a-InGaZnO4 (cooling rate 3 K/ps), Ga atom (bonded to 4 O; 3.82 Å from the defect) at an O vacancy holding one H (charge -1; as H on metal; the missing O was bonded to 1 In, 1 Ga and 1 Zn; nearest metals In at 1.7 Å, Ga at 1.8 Å, Zn at 2.1 Å, Zn at 2.8 Å and Ga at 3.1 Å); HSE06 on r2SCAN geometries (remark: such values missed their lab check; a learned potential made the glass; metals trap two of the electrons, and in HSE06 such forms are almost never as stable as charge +1); quadrupole interaction constant C_Q of the ⁷¹Ga nucleus -18.2 MHz